First-principles data

| crystal | symmetry | case | functional | remark | result |
|---|---|---|---|---|---|
| amorphous In-Ga-Zn oxide (In:Ga:Zn = 1:4:1) | - | O atom (neighbours Ga at 1.86 Å (which has 4 O), Ga at 1.89 Å (4 O), Ga at 2.06 Å (4 O); H at 2.28 Å; 2.28 Å from the defect) at interstitial H (charge -1; as H on metal; nearest metals Ga at 1.7 Å, Ga at 1.8 Å, Ga at 2.6 Å, Zn at 2.7 Å and In at 3.1 Å) | LAK ΔSCF on r2SCAN geometries | not checked against measurements; a learned potential made the glass; usually not the lowest form at this charge; without the cell's charged background, about 0.2 eV higher per unit of positive charge | O 1s core-level binding energy shift relative to the O average in the defect-free film -0.19 eV |
| W on the Si site near the interface of SiO2 on Si3N4 | - | interface 2, depth 1.2 Å into a-SiO2, CN(N) = 1, CN(O) = 3 | r2SCAN meta-GGA | one site in one model; a metastable level in HSE06; includes a wider rearrangement of the stack; the same calculation in HSE06 missed its lab check | Et − Ev (0/-1), a-Si3N4 2.77 eV |
| fluorinated monoclinic HfO2(-111), with 18.3 F per nm² | - | one impact of a neutral 25 eV Ar atom, incident at 30° from the normal, on a line that passes 1.72 Å from F 1.0 Å above the top and 1.09 Å from Hf 0.5 Å below the top, slab at 0 K | r2SCAN molecular dynamics | not checked against measurements; one trajectory, not a mean | broken-bond count in the slab among the atoms that remain, after relaxation 2; number of new bonds in the slab between the atoms that remain, after relaxing 4 |
| chlorinated rutile TiO2(110), with 2.6 terminal Cl and 2.6 bridging Cl per nm² | - | Br atom (bonded to Ti of the surface; accepting an H bond from O) of reacted HBr (split into Br (on Ti) and H (on O)), adsorbate coverage of 0.87 per nm² | r2SCAN on r2SCAN+rVV10 geometries | other products may be lower | ground-state q_Bader(Br) -0.51 e; Bader charge of Br with the core hole (hole charge included) 0.10 e; number of electrons gained by the adsorbate on core-hole formation from Bader analysis, which overestimates the charge transfer 0.39 |
| gas-phase abstraction ScCp2Cl + SiCl3 → ScCp2 + SiCl4 | - | - | ωB97X-D3(BJ) | - | q_Sc (Hirshfeld, product 1) 0.34 e; r(Si–Cl) for the bond formed in the second product 2.02 Å; MBO(Si–Cl) for the new bond in the second product 1.25; Hirshfeld charge at the Si center of the second product 0.34 e |
| alpha-alumina | R-3c | complex of Cl on the O site and Mg on the Al site (Cl_O–Mg_Al), charge +1, spin 1/2, about C1 symmetry, nucleus: O with 3 Al at 1.86 to 2.02 Å, with the most spin | HSE06 hybrid DFT | this charge is never the stable one | ¹⁷O A_iso -51.3 MHz; ¹⁷O dipolar hyperfine coupling T (A∥ = a_iso + 2T) -106 MHz; e²qQ/h for ¹⁷O -10.8 MHz; η_EFG 0.27; integrated spin magnetization in the atom's Voronoi volume 0.669 electrons; site-projected net spin of s character (PAW sphere) 0.011 electrons |
| NH2/NH-terminated β-Si3N4(0001) (6.0 NH2/nm², 6.0 NH/nm²) | - | etch step (*N)2(*NH)Si(OH) + H2O(g) + NH3(g) → (*N)2Si(OH)2···*NH2 + NH3(g) (H2O adding across the Si-N back bond (to *NH), with NH3 as the proton's relay), in-plane cell area of 1.50 nm² | r2SCAN+rVV10 | not checked against measurements | co-adsorption energy of the two reactant molecules (negative if bound) -0.96 eV; ΔE_rxn with reactants and products at infinite separation 1.16 eV; E(separated products) − E(separated reactants) at the best site found 0.96 eV; E(adsorbed products) − E(separated reactants) 0.70 eV |
| zincite (zinc oxide) | - | complex of Mg on the Zn site and Si on the Zn site (Mg_Zn–Si_Zn), charge +2, Cs symmetry, local vibrational mode: the 9th highest of 9 found about its light atoms, in a phonon gap | r2SCAN meta-GGA | its lab check passed, but had no case like this; further local modes may be missing | ²⁴Mg → ²⁶Mg isotope shift of the harmonic frequency (defect Mg atom substituted) -1.9 cm^-1 |
| AgCl (100) | - | reaction Ag* + Cl* + H(Me2amd)(g) → Ag vacancy + Ag(Me2amd)(g) + HCl(g) (Me2amd = N,N'-dimethylacetamidinate) at a top Ag atom (originally bonded to 4 Cl), cell area 1.81 nm² | rev-vdW-DF2//r2SCAN+rVV10 | r2SCAN+rVV10 missed its lab check on which materials etch; the whole slab distorted, so it may not be the real surface | energy change of the overall reaction per etched atom 3.39 eV |
| intermediate (INT) along the aqueous-phase pathway for Si–O bond breaking by F⁻ in the Si(OH)2F-OSiH3 cluster model of SiO2 | - | no further explicit waters, etchant at 1 mol/L, associative path; at this point: adduct | B3LYP-D4/C-PCM | - | r(Si–O_leaving) 1.674 Å |
| amorphous phase of In-Ga-Zn-O with 2:1:3 cation stoichiometry | - | O atom (bonded to 2 In, 1 Ga and 1 Zn; 3.05 Å from the defect) at an O vacancy (charge +2; the missing O was bonded to 2 In and 1 Zn; nearest metals Zn at 2.4 Å, Zn at 2.6 Å, In at 2.7 Å, In at 3.0 Å and In at 3.1 Å) | r2SCAN meta-GGA | not checked against measurements; a learned potential made the glass; without the cell's charged background, about 0.2 eV higher per unit of positive charge; with the core hole its sign may differ | O 1s binding energy shift without final-state effects, relative to the O average in the defect-free film 0.58 eV; initial-state O 1s core-level binding energy shift relative to the same atom in the defect-free structure 0.15 eV |
| O vacancy near the interface of a-Al2O3 on In2O3(001) in the bixbyite (Ia-3) structure | - | 0.0 angstroms inside the Al2O3 (amorphous) from interface 2 | HISS | one site in one model; the defect moves or rebonds away from this site; includes a wider rearrangement of the stack; a lower structure may be missing; the same calculation in HSE06 missed its lab check | ε(+2/0) relative to the valence band maximum of bixbyite In2O3 3.29 eV |
| gaseous Cr(CO)5(SMe2)⁺ | - | cation of: pentacarbonyl(dimethyl sulfide)chromium | ωB97M-V//ωB97X-D3(BJ) | - | spin degeneracy of the electronic ground state 2 |
| NiAl (nickel monoaluminide) | Pm-3m | tin atoms randomly occupying aluminum lattice sites, Al-site fraction 50%, overall site fraction 25.0/100 | DFT (PBEsol) | the lattice partly rebuilt itself on relaxing; a cell changed shape, which a film might not allow | g(EF), electronic density of states per atom at the Fermi level 0.36 states/(eV atom) |
| alpha-quartz germanium dioxide | P3_121 | complex of Al on the Ge site and P on the Ge site (Al_Ge–P_Ge), charge +1, spin 1/2, about C1 symmetry, nucleus: O with 1 Ge at 1.83 Å and 1 Al at 1.85 Å, with the most spin | PBEsol on HSE06 geometries | HSE06, which gave the structure, may spread the hole too far | ¹⁷O A_iso -19.1 MHz; ¹⁷O dipolar hyperfine coupling T (A∥ = a_iso + 2T) -79.6 MHz; e²qQ/h for ¹⁷O -6.26 MHz; integrated spin magnetization in the atom's Voronoi volume 0.539 electrons |
| Si3N4/GaN structure with polar interfaces | - | N atom (bonded to 2 Si at 1.73 Å and 1 Ga at 1.94 Å; 2.6 Å from the defect's centre; 1.2 Å into the amorphous Si3N4 from the interface at the Ga face (0001) of GaN) at an N vacancy (charge 0; spin moment 1 μB; 3.4 Å into the amorphous Si3N4 from the interface at the Ga face (0001) of GaN) in a stack | r2SCAN ΔSCF on HSE06 geometries | atoms' shifts narrowly missed their lab check; one small model of the interface; the mean of any spin-split line; includes this model's interface dipole | ΔEB(N 1s) with respect to the mean EB inside the GaN without the defect -0.32 eV |